First-principles data

Calculations on a TaN/GaN(10-10) Schottky contact with r2SCAN with HSE06 band edges (remark: this method failed its lab check) yield an electron barrier of 0.14 eV and a hole barrier of 3.01 eV. Measurements on TaN on GaN find a Schottky barrier for electrons of 0.7 eV (approximate value).

Calculations on the junction between AlAs0.6875Sb0.3125 and In0.5Ga0.5As (substrate: InP(001)) with HSE06 + SOC yield an electron barrier from the first layer into the second of -0.753 eV, a hole barrier from the first layer into the second of -0.118 eV, a calculated first layer's gap of 1.523 eV and a calculated second layer's gap of 0.652 eV.

Calculations on a VPd3/SiGe(100) Schottky contact with r2SCAN with HSE06 band edges (remark: this method failed its lab check) yield an electron barrier of 0.72 eV and a hole barrier of 0.32 eV.

With HSE06 + SOC, we obtain for the junction between Al0.875Ga0.125As0.9375Sb0.0625 and Al0.6875Ga0.3125As (substrate: GaAs(110)) an electron barrier from the first layer into the second of 0.134 eV, a hole barrier from the first layer into the second of 0.057 eV, a calculated first layer's gap of 1.759 eV and a calculated second layer's gap of 1.950 eV.